{"formula": "rhombohedral C2CrCuO6", "sg": "R-3", "xc": "PBE+U", "formation enthalpy [eV atom⁻¹]": -1.71}
{"formula": "orthorhombic C4Nb2VW", "sg": "Pmm2", "xc": "PBEsol", "formation enthalpy [eV atom⁻¹]": -0.17}
{"formula": "orthorhombic Al3Ga2", "sg": "Immm", "xc": "SevenNet-0 (machine-learned potential)", "remark": "doubtful: it relaxed to a cell whose proportions differ from the given one's by over 8%", "formation enthalpy [eV atom⁻¹]": 0.02}
{"formula": "monoclinic AuCuO2Rb2", "sg": "C2/m", "xc": "PBE", "formation enthalpy [eV atom⁻¹]": -0.89}
{"formula": "trigonal Mn4O9V2", "sg": "P-3c1", "xc": "PBE+U", "formation enthalpy [eV atom⁻¹]": -2.20}
{"formula": "MgLa2O4", "sg": "I4/mmm", "xc": "SevenNet-0 (machine-learned potential)", "formation enthalpy [eV atom⁻¹]": -3.18}
{"formula": "tetragonal scheelite IKO4", "xc": "MS2", "remark": "doubtful: it includes the strain energy of another functional's geometry", "formation enthalpy [eV atom⁻¹]": -0.62, "expt.": "formation enthalpy = -467.2 kJ/mol (298 K)"}
{"formula": "tetragonal MgPbTe4Zn2", "sg": "P-4m2", "xc": "PBE+D3(BJ)", "formation enthalpy [eV atom⁻¹]": -0.37}